Simulation summary

YInGaAlN4 (Pm) was studied in MS-PBEl, where its mean atomic volume equals 13.7 Å³/atom. SnBr2I2 (C2/c) (P = 4.5 GPa) was studied in HSE06+D3(BJ), where its mean atomic volume equals 30.8 Å³/atom.